DFT results

[r2SCAN] full-Heusler ScCo2Si: enthalpy of formation = -0.53 eV/atom
[r2SCAN] Mo2Pd [#12]: enthalpy of formation = -0.01 eV/atom
[r2SCAN] FeCoSi2 [Fm-3m]: enthalpy of formation = -0.29 eV/atom
[rev-vdW-DF2] K2GeAs2 [#72]: enthalpy of formation = -0.43 eV/atom
[r2SCAN] Sr4La3Ge13 [#63]: enthalpy of formation = -0.65 eV/atom
[optB86b-vdW] TaMoTe2S2 [#166]: enthalpy of formation = -0.67 eV/atom
[r2SCAN] Ta18W12TlIn5 [#25]: enthalpy of formation = -0.05 eV/atom
[r2SCAN] Mo2TcGe3Si3 [Cmme]: enthalpy of formation = -0.29 eV/atom
[r²SCAN+rVV10] Al3AsP2 [#36]: enthalpy of formation = -0.68 eV/atom
[r2SCAN] Nb16Sn5C12 [#187]: enthalpy of formation = -0.55 eV/atom
[r²SCAN+rVV10] La3BiO [#221]: enthalpy of formation = -1.71 eV/atom
[r²SCAN+rVV10] Zr2O2SeS [#129]: enthalpy of formation = -2.75 eV/atom
[r2SCAN] Ca3MoO6 [#148]: enthalpy of formation = -2.94 eV/atom
[r2SCAN] Na2Ti2As2O [I4/mmm]: enthalpy of formation = -1.44 eV/atom
[r2SCAN] NaPb8Sn18Te27 [Fm-3m]: enthalpy of formation = -0.36 eV/atom
[PBEsol] Li3YPt2In2 [#115]: enthalpy of formation = -0.65 eV/atom